Bi3AlGa2 (space group Pmm2)
functional: DFT-r2SCAN
D(E) averaged from about 0.4 eV below to about 0.4 eV above E<sub>F</sub>: 0.070 states/eV per atom

TiPdSn (space group P63/mmc)
functional: DFT-PBEsol
phonon-limited basal-plane resistivity at 300 K: 82.17 μΩ-cm
ρ<sub>ph</sub>(300 K) along c: 16.45 μΩ-cm
electron-phonon coupling strength λ: 0.503
average distance an electron travels between collisions at 300 K: 2.968 nm